DFT results

calcite-type FeBO₃ [R3̄c, no. 167] | r²SCAN | lattice constant a 4.624 Å | lattice parameter c 14.49 Å; vs experiment: a = 4.626, c = 14.496 Å (calcite structure)
fluorite CaF₂, O_F defect, doped with 3.12% oxygen | r²SCAN | lattice constant a 5.445 Å | ⟨d_NN⟩ (dopant site, 4-fold coordination) 2.382 Å | ΔV_atom/V_atom 0.313 %
Mo₈V₃Ti [P4̄m2, no. 115] | r²SCAN | lattice constant a 5.179 Å | lattice parameter c 7.323 Å | calculated density 8.184 g cm⁻³ | avg. NN distance r_NN 2.726 Å | V–neighbour distance averaged over the 16 closest atoms 3.069 Å
ordered HfAs₀.₅P₀.₅ [R3m, no. 160], Sc_Hf defect (site 2 of 2), substitution level 1/26 | r²SCAN | lattice constant a 3.680 Å | lattice parameter c 19.23 Å | ⟨d_NN⟩ (dopant site, 6-fold coordination) 2.689 Å | ΔV_atom/V_atom 0.213 %
Co₇PtSi₃Ge [Pm, no. 6] | r²SCAN | lattice constant a 5.037 Å | cell length b 3.764 Å | lattice parameter c 7.108 Å
Zr2Pd9Ga [P4/mmm], Ti substituting for Zr, 1 in 4 | r²SCAN | lattice constant a 3.956 Å | lattice parameter c 11.78 Å | ⟨d_NN⟩ (dopant site, 12-fold coordination) 2.775 Å | ΔV_atom/V_atom -1.290 %
ordered AlP₀.₆As₀.₂Sb₀.₂ [R3m, no. 160], Ge_As defect, substitution level 1/4 | r²SCAN | lattice constant a 3.982 Å | lattice parameter c 49.48 Å | ⟨d_NN⟩ (dopant site, 4-fold coordination) 2.402 Å | ΔV_atom/V_atom 0.022 %
ordered Cd₀.₅Zn₀.₅Se₀.₂₅Te₀.₇₅ [C2, no. 5] | r²SCAN | lattice constant a 13.77 Å | cell length b 6.254 Å | lattice parameter c 6.247 Å